With ωB97X-D3(BJ), we obtain for the transition state of the gas-phase protolysis Rh(acac)(cod) + HCOOH → Rh(HCOO)(cod) + Hacac (singlet path; Hacac: acetylacetone (enol), acac: acetylacetonate, cod: 1,5-cyclooctadiene) a H-O distance (forming bond) of 1.21 Å and a H-O Mayer bond order (forming bond) of 0.49. Calculations on the reactant complex of the gas-phase reaction Mo(cyclo[CH2CHCHCHCHCHCH])(CO)2 + SiF(OH)(OSiH3)2 → MoH(cyclo[CH2CHCHCHCHCHCH])(OSiF(OSiH3)2)(CO)2 (singlet; second reactant: a molecular model of a silanol beside a fluoride; surface modeled: silica) with ωB97X-D3(BJ) yield a H-O distance (bond that the reaction breaks) of 0.96 Å, a H-O Mayer bond order (bond that the reaction breaks) of 0.91, a Mo-H distance (bond that the reaction forms) of 2.84 Å, a Mo-H Mayer bond order (bond that the reaction forms) of 0.00, a Mo-O distance (bond that the reaction forms) of 2.29 Å and a Mo-O Mayer bond order (bond that the reaction forms) of 0.18. Calculations on the reactant complex of the gas-phase reaction Al(CH3CH(CH3)O)(CH3)2 + B(OH)(OSiH3)2 → Al(OB(OSiH3)2)(CH3)2 + CH3CH(CH3)OH (singlet; second reactant: a molecular model of boron's hydroxyl; surface modeled: silica) with ωB97X-D3(BJ) yield a H-O distance (bond that the reaction forms) of 3.03 Å and a H-O Mayer bond order (bond that the reaction forms) of 0.00. Calculations on the transition state of the gas-phase reaction CH3C(O)OH + Si(OCH3)(OSiH3)3 → CH3OH + Si(OSiH3)3(OC(O)(CH3)) (singlet path; second reactant: a molecular model of a methoxy group; surface modeled: silica) with ωB97X-D3(BJ) yield a H-O distance (breaking bond) of 1.46 Å, a H-O Mayer bond order (breaking bond) of 0.28, a Si-O distance (breaking bond) of 1.86 Å, a Si-O Mayer bond order (breaking bond) of 0.73, a H-O distance (forming bond) of 1.03 Å and a H-O Mayer bond order (forming bond) of 0.75. With ωB97X-D3(BJ), we obtain for the gas-phase reaction CH3C(O)OH + cyclo[CH2SiH2CH2SiH2] → CH3SiH2CH2SiH2OC(CH3)O (second reactant: a molecular model of a carbosilane ring of two Si; surface modeled: a low-k organosilicate) a H-O distance (reacting bond in the first reactant) of 0.97 Å, a H-O Mayer bond order (reacting bond in the first reactant) of 0.95, a Si-C distance (reacting bond in the second reactant) of 1.89 Å, a Si-C Mayer bond order (reacting bond in the second reactant) of 1.03 and a Hirshfeld charge on the Si at the reaction site in the second reactant of 0.34 e. With ωB97X-D3(BJ), we obtain for the transition state of the gas-phase addition MoO2(acac)2 + H2O → MoO(acac)2(OH)2 (singlet path; acac: acetylacetonate) a H-O distance (breaking bond) of 1.22 Å, a H-O Mayer bond order (breaking bond) of 0.46, a Mo-O distance (forming bond) of 2.18 Å, a Mo-O Mayer bond order (forming bond) of 0.69, a H-O distance (forming bond) of 1.19 Å and a H-O Mayer bond order (forming bond) of 0.49. Calculations on the product complex of the gas-phase silylation Ru(acac)2(CO)2 + SiH4 → Ru(SiH3)(acac)(CO)2 + Hacac (singlet; Hacac: acetylacetone (enol), acac: acetylacetonate) with ωB97X-D3(BJ) yield a H-O distance (bond that the reaction forms) of 1.00 Å and a H-O Mayer bond order (bond that the reaction forms) of 0.88. With ωB97X-D3(BJ), we obtain for the product complex of the gas-phase reaction Si(OCH3)3(CH2CH2CH3) + Si(OH)(OSiH3)3 → Si(OCH3)2(CH2CH2CH3)(OSi(OSiH3)3) + CH3OH (singlet; second reactant: a molecular model of a lone silanol; surface modeled: silica) a H-O distance (bond that the reaction forms) of 0.97 Å and a H-O Mayer bond order (bond that the reaction forms) of 0.92. Calculations on the transition state of the gas-phase reaction Mo(cyclo[CH2CHCHCHCHCHCH])(CO)2 + Si(OH)2(OSiH3)2 → MoH(cyclo[CH2CHCHCHCHCHCH])(OSi(OH)(OSiH3)2)(CO)2 (singlet path; second reactant: a molecular model of a geminal silanol; surface modeled: silica) with ωB97X-D3(BJ) yield a H-O distance (breaking bond) of 1.40 Å, a H-O Mayer bond order (breaking bond) of 0.23, a Mo-H distance (forming bond) of 1.70 Å, a Mo-H Mayer bond order (forming bond) of 0.53, a Mo-O distance (forming bond) of 2.19 Å and a Mo-O Mayer bond order (forming bond) of 0.35. Calculations on the gas-phase reaction Hf(CH3O)3Cp + Si(NH2)4 → Hf(NHSi(NH2)3)(CH3O)2Cp + CH3OH (second reactant: a molecular model of an amino group; surface modeled: silicon nitride) with ωB97X-D3(BJ) yield a H-O distance (new bond in the second product) of 0.96 Å and a H-O Mayer bond order (new bond in the second product) of 0.98. With ωB97X-D3(BJ), we obtain for the pre-reaction complex for the gas-phase reaction Mo(CO)5 + SiH3OH → MoH(OSiH3)(CO)5 (singlet; second reactant: a molecular model of a lone silanol, in its smallest model; surface modeled: silica) a H-O distance (bond that the reaction breaks) of 0.96 Å, a H-O Mayer bond order (bond that the reaction breaks) of 0.93, a Mo-H distance (bond that the reaction forms) of 2.88 Å, a Mo-H Mayer bond order (bond that the reaction forms) of 0.02, a Mo-O distance (bond that the reaction forms) of 2.34 Å and a Mo-O Mayer bond order (bond that the reaction forms) of 0.19. With ωB97X-D3(BJ), we obtain for an intermediate of the gas-phase silylation Rh(acac)(cod) + SiH4 → Rh(SiH3)(cod) + Hacac (singlet, whose only reacting bonds are the old Rh-O and the new Rh-Si; Hacac: acetylacetone (enol), acac: acetylacetonate, cod: 1,5-cyclooctadiene) a H-O distance (bond that the reaction forms) of 2.62 Å and a H-O Mayer bond order (bond that the reaction forms) of 0.00. Calculations on the encounter complex in the gas-phase addition reaction of MoO2Br2 with CH3OH yielding MoO(CH3O)(OH)Br2 (in the singlet electronic state) with ωB97X-D3(BJ) yield a H-O distance (bond that the reaction breaks) of 0.97 Å, a H-O Mayer bond order (bond that the reaction breaks) of 0.94, a Mo-O distance (bond that the reaction forms) of 2.40 Å, a Mo-O Mayer bond order (bond that the reaction forms) of 0.25, a H-O distance (bond that the reaction forms) of 3.23 Å and a H-O Mayer bond order (bond that the reaction forms) of 0.00. With ωB97X-D3(BJ), we obtain for the transition state of the gas-phase reaction H2O + SiH(NH2)3 → H2 + Si(OH)(NH2)3 (singlet path; second reactant: a molecular model of a hydride on nitride; surface modeled: silicon nitride) a H-O distance (breaking bond) of 1.11 Å, a H-O Mayer bond order (breaking bond) of 0.57, a Si-H distance (breaking bond) of 1.79 Å, a Si-H Mayer bond order (breaking bond) of 0.52, a H-H distance (forming bond) of 1.17 Å and a H-H Mayer bond order (forming bond) of 0.36. Calculations on the transition state of the gas-phase reaction Si(OCH3)3(CH2CH2CH3) + B(OH)(OSiH3)2 → Si(OCH3)2(CH2CH2CH3)(OB(OSiH3)2) + CH3OH (singlet path; second reactant: a molecular model of boron's hydroxyl; surface modeled: silica) with ωB97X-D3(BJ) yield a H-O distance (forming bond) of 1.06 Å and a H-O Mayer bond order (forming bond) of 0.69. With ωB97X-D3(BJ), we obtain for the transition state of the gas-phase reaction CH3CH2OH + SiF(OSiH3)3 → HF + Si(OSiH3)3(OCH2CH3) (singlet path; second reactant: a molecular model of a fluoride; surface modeled: silica) a H-O distance (breaking bond) of 1.06 Å, a H-O Mayer bond order (breaking bond) of 0.66, a Si-F distance (breaking bond) of 2.10 Å, a Si-F Mayer bond order (breaking bond) of 0.44, a H-F distance (forming bond) of 1.35 Å and a H-F Mayer bond order (forming bond) of 0.27. Calculations on the transition state of the gas-phase protolysis Ir(acac)(CO)2 + H2O2 → Ir(OOH)(CO)2 + Hacac (singlet path; Hacac: acetylacetone (enol), acac: acetylacetonate) with ωB97X-D3(BJ) yield a H-O distance (forming bond) of 1.33 Å and a H-O Mayer bond order (forming bond) of 0.36. Calculations on the transition state of the gas-phase reaction MoOCl4 + B(OH)(OSiH3)2 → Mo(OB(OSiH3)2)(OH)Cl4 (singlet path; second reactant: a molecular model of boron's hydroxyl; surface modeled: silica) with ωB97X-V yield a H-O distance (breaking bond) of 1.31 Å, a H-O Mayer bond order (breaking bond) of 0.29, a Mo-O distance (forming bond) of 2.07 Å, a Mo-O Mayer bond order (forming bond) of 0.62, a H-O distance (forming bond) of 1.14 Å and a H-O Mayer bond order (forming bond) of 0.57. Calculations on the gas-phase reaction between WOCl4 and H2O yielding the addition product W(OH)2Cl4 with ωB97X-D3(BJ) yield a H-O distance (broken bond, in the product) of 4.22 Å, a H-O Mayer bond order (broken bond, in the product) of 0.00, a W-O distance (new bond in the product) of 1.84 Å, a W-O Mayer bond order (new bond in the product) of 1.32, a H-O distance (new bond in the product) of 0.97 Å and a H-O Mayer bond order (new bond in the product) of 0.92. Calculations on the product complex of the gas-phase silylation Co(acac)2 + SiH4 → Co(SiH3)(acac) + Hacac (quartet; Hacac: acetylacetone (enol), acac: acetylacetonate) with ωB97X-D3(BJ) yield a H-O distance (bond that the reaction forms) of 1.00 Å and a H-O Mayer bond order (bond that the reaction forms) of 0.90. Calculations on the gas-phase reaction Ru(C2H5)Cp(CO) + C6H5OH → RuH(OC6H5)(C2H5)Cp(CO) (second reactant: a molecular model of a phenolic hydroxyl; surface modeled: an oxidised carbon mask, or a resist) with ωB97X-D3(BJ) (remark: a species has a lower, rearranged form) yield a H-O distance (broken bond, in the product) of 2.28 Å, a H-O Mayer bond order (broken bond, in the product) of 0.02, a Ru-H distance (new bond in the product) of 1.58 Å, a Ru-H Mayer bond order (new bond in the product) of 0.78, a Ru-O distance (new bond in the product) of 2.03 Å and a Ru-O Mayer bond order (new bond in the product) of 0.58. Calculations on the reactant complex of the gas-phase reaction Ru(chd)(CO)2 + Si(OH)(OSiH3)3 → RuH(OSi(OSiH3)3)(chd)(CO)2 (singlet; second reactant: a molecular model of a lone silanol; surface modeled: silica; chd: 1,3-cyclohexadiene) with ωB97X-D3(BJ) yield a H-O distance (bond that the reaction breaks) of 0.96 Å, a H-O Mayer bond order (bond that the reaction breaks) of 0.92, a Ru-H distance (bond that the reaction forms) of 4.26 Å, a Ru-H Mayer bond order (bond that the reaction forms) of 0.00, a Ru-O distance (bond that the reaction forms) of 4.14 Å and a Ru-O Mayer bond order (bond that the reaction forms) of 0.00. Calculations on the reactant complex of the gas-phase reaction Hf(CH3O)3Cp + SiH(OSiH3)3 → Hf(Si(OSiH3)3)(CH3O)2Cp + CH3OH (singlet; second reactant: a molecular model of a hydride; surface modeled: silica) with ωB97X-D3(BJ) yield a H-O distance (bond that the reaction forms) of 2.63 Å and a H-O Mayer bond order (bond that the reaction forms) of 0.00.